* AgIn12Bi6 in R-3: r2SCAN+rVV10 formation energy from the elements 0.1 eV per atom